Simulation summary

formula & system & theory & remark & initial-state oxygen 1s core-electron binding energy minus its mean value in the film without defects [eV] & initial-state ΔBE(O 1s) vs. the same atom without the defect [eV] \\
\hline
amorphous In-Ga-Zn-O (In:Ga:Zn = 5:1:3) & O atom (bonded to 2 In and 2 Zn; 3.29 Å from the defect) at an O vacancy (charge 0; the missing O was bonded to 1 Ga and 2 Zn; nearest metals Ga at 1.6 Å, Zn at 1.7 Å, Zn at 1.8 Å, In at 3.0 Å and Ga at 3.4 Å) & DFT (r2SCAN) & not checked against measurements; a learned potential made the glass; with the core hole its sign may differ & -0.05 & -0.05 \\